First-principles data

DFT (PBEsol) predicts that the Ni-doped (11$\bar{2}$1)[1$\bar{1}$00] symmetric tilt GB in hcp Ru (1 solute atom per 0.84 nm²) (remark: only its sign in r2SCAN was checked against measurements) has a ΔW$_{sep}$ per solute atom (Rice-Wang), solute at the most stable site of either fracture surface, negative for embrittlement of -0.52 eV.

r2SCAN meta-GGA gives a Zn atom (neighbours O at 1.93, 1.98, 2.09 and 2.25 Å; nearest metal Zn at 2.87 Å; 1.9 Å from the defect) at an O vacancy (charge +1; the missing O was bonded to 1 In and 2 Zn; nearest metals Zn at 1.9 Å, In at 2.0 Å, Zn at 2.4 Å, Zn at 2.8 Å and In at 3.4 Å) in a-In–Ga–Zn–O with cation ratio In:Ga:Zn = 1:1:2 (remark: not checked against measurements; a learned potential made the glass; the isotropic part lacks core polarization; this form is never the stable one in HSE06) an isotropic value of the ⁶⁷Zn hyperfine A tensor of 59.9 MHz, a ⁶⁷Zn hyperfine principal value (smallest in magnitude) of 52.5 MHz, a principal value of A(⁶⁷Zn) with the second-largest magnitude of 57.4 MHz and a principal ⁶⁷Zn hyperfine coupling constant of largest magnitude of 69.9 MHz.

HSE06 hybrid DFT predicts that a complex of F incorporated on the O sublattice and interstitial F in monoclinic HfO$_{2}$ (charge +1, spin 1/2, on the O site with 3 Hf at a mean 2.08 Å, about C1 symmetry, nucleus: F with 1 O at 2.13 Å, 3 Hf at 2.22 to 2.47 Å and 1 F at 2.29 Å, part of the defect, 2.13 Å from the atom with the most spin) (remark: a lower, rearranged state exists; in a test radical the isotropic part was over 25% off the all-electron value) has a Fermi contact hyperfine constant for ¹⁹F of 316 MHz and an anisotropic ¹⁹F hyperfine constant b (A∥ = a + 2b) of 150 MHz.

CCSD(T)//ωB97X-D3(BJ) predicts that dissociative electron capture by gaseous SnBr$_{2}$ to give SnBr⁻ and atomic bromine (remark: not checked against measurements) has an E$_{th}$ (thermochemical, 0 K) of 1.86 eV.

r²SCAN ΔSCF predicts that an O atom (neighbours Ga at 2.05 Å (which has 6 O), Zn at 2.05 Å (5 O), Ga at 2.09 Å (4 O), In at 2.15 Å (5 O); 2.85 Å from the defect) at an O vacancy (charge 0; the missing O was bonded to 2 Ga and 1 Zn; nearest metals Ga at 1.6 Å, Zn at 1.6 Å, Ga at 1.7 Å, Zn at 3.1 Å and In at 3.3 Å) in amorphous InGaZnO4 (remark: not checked against measurements; a learned potential made the glass) has an oxygen 1s core-level binding energy minus its mean value in the film without defects of -0.21 eV.

PBE0-D3(BJ)/SMD//B3LYP-D4 predicts that the reaction Si(OH)$_{3}$-SiH$_{3}$ + H2O (Si-Si cleavage, aqueous, Si cluster model) (neat H₂O, associative path, 2 added explicit H₂O) (remark: this method missed its lab check; the change with temperature is unreliable) has a log10(k$_{Eyring}$/s⁻¹) per bond at 80 °C in pure water of -2.3 and a log10(k$_{Eyring}$/s⁻¹) per bond at 160 °C in pure water of -1.0.

PBEsol on rescaled r²SCAN geometries gives a free-standing (110) nanofilm (thickness 1.89 nm) of cubic RhAl (Pm$\bar{3}$m, cubic) (d = 9 ML, current parallel to [1$\bar{1}$0], T = 300 K) (remark: not checked against measurements) a width-normalized ballistic conductance at ΔE$_{F}$ = -0.2 eV of 8.60 G₀/nm, a width-normalized ballistic conductance at ΔE$_{F}$ = -0.1 eV of 7.86 G₀/nm, a width-normalized ballistic conductance at ΔE$_{F}$ = +0.1 eV of 9.05 G₀/nm and a width-normalized ballistic conductance at ΔE$_{F}$ = +0.2 eV of 10.8 G₀/nm.

r2SCAN meta-GGA predicts that Hg incorporated on the Si sublattice in beta-Si$_{3}$N$_{4}$ (charge -2, atom: N with 2 Si at 1.63 to 1.64 Å and 1 Hg at 2.09 Å, 2.1 Å from the defect) has a ground-state partial charge on nitrogen from Bader analysis of -2.08 e and a Δq$_{Bader}$(N) relative to the pristine bulk of 0.23 e.

HSE06-D3//r²SCAN+rVV10 gives SF4 adsorbed on Si(100)-(2×1), with one H on each dimer atom (coverage 0.85 per nm², intact) (remark: not checked against measurements; at best metastable, as a reacted form is lower in r2SCAN+rVV10) an adsorbate binding energy E$_{b}$ (more negative = stronger binding) of -0.28 eV.

RPBE gives Re incorporated on the Ru sublattice in cubic RuAl (Pm$\bar{3}$m, cubic) (remark: not checked against measurements; it's magnetic in only some functionals) a formation energy relative to the most stable Re site in the extreme Ru-rich limit, where a native defect has zero formation energy of 2.35 eV, a formation energy relative to the most stable Re site in the extreme Al-rich limit, where a native defect has zero formation energy of 0.27 eV and a formation energy above that of the most favorable Re site, for chemical potentials at the middle of their allowed range of 1.31 eV.

HSE06 on r²SCAN geometries predicts that a Ga atom (neighbours O at 1.90, 1.92 and 1.92 Å; nearest metal Ga at 3.11 Å; 1.74 Å from the defect) with the most spin in its sphere at an O vacancy (charge +1; the missing O was bonded to 3 Ga; nearest metals Ga at 1.7 Å, Ga at 2.7 Å, Ga at 2.7 Å, Ga at 3.2 Å and Ga at 3.3 Å) in amorphous In-Ga-O with In:Ga = 1:5 (remark: a learned potential made the glass; this form is never the stable one in HSE06) has a s-orbital spin population in the atom's PAW sphere of 0.211 electrons, a l = 1 projected spin population in the atom's PAW augmentation sphere of 0.116 electrons and a d-orbital spin population in the atom's PAW sphere of 0.005 electrons.

rev-vdW-DF2//r²SCAN+rVV10 gives the reaction O-H* + Ru(tmm)(CO)3 → O-Ru(CO)3(tmm·H)* (Ru(tmm)(CO)3 = tricarbonyl(trimethylenemethane)ruthenium) at a full inhibitor layer of (3-aminopropyl)triethoxysilane (bound by APTES + H* → SiC7H18NO2* + C2H6O; 1.4 per nm²) on amorphous SiO2 with 4.1 OH per nm² (1.45 nm² cell) (remark: not checked against measurements; an unconfirmed saddle; one patch of a glass that a learned potential made; the slab has a lower form) an apparent activation energy relative to the separated reactants of 1.49 eV, a reaction barrier from the adsorbed state of 2.03 eV and a transition-state energy difference between the inhibited and uninhibited surfaces (inhibited − uninhibited, each at its best site) of 1.25 eV.

BEEF-vdW on rev-vdW-DF2 geometries gives an ordered monolayer of the amine C10H6F17N (R-NH2 → RNH2*, R = 1H,1H,2H,2H-perfluorodecyl) on clean Mo(110) (coverage 2.86 molecules nm⁻², 1 per surface cell) (remark: this kind of calculation missed its lab check; such changes were mostly too negative) a work function change upon coating of -1.09 eV.

r²SCAN-D4//ωB97X-D3(BJ) predicts that gaseous Co(SiCl3)(CO)3 (name: tricarbonyl(trichlorosilyl)cobalt) (remark: not checked against measurements; the double hybrid and the other functionals disagree) has a first vertical ionization energy of 8.58 eV, a first adiabatic ionization energy of 7.91 eV, an AEA of 3.03 eV and an anion vertical detachment energy of 3.63 eV.

DD-RSH-CAM predicts that interstitial Ar in GaAs (remark: a lower state may be missing; this method missed its lab check) has an only stable charge state of 0.00 e.

harmonic transition-state theory on optB88-vdW//rev-vdW-DF2 predicts that the dissociation of adsorbed TiCl$_{3}$ into adsorbed TiCl$_{2}$ and adsorbed Cl on the Si-terminated (021) surface of C49-TiSi$_{2}$ (indexed with a < c < b) (remark: the same calculation in rev-vdW-DF2 missed its lab check on barriers; the surface itself rearranges) has a decadic logarithm of the forward rate coefficient in s⁻¹ at 200 °C of 8.4, a decadic logarithm of the forward rate coefficient in s⁻¹ at 300 °C of 9.2, a decadic logarithm of the forward rate coefficient in s⁻¹ at 400 °C of 9.7 and a log10 of the reverse rate constant in s⁻¹ at 300 °C, per site at unit coverages of 8.6.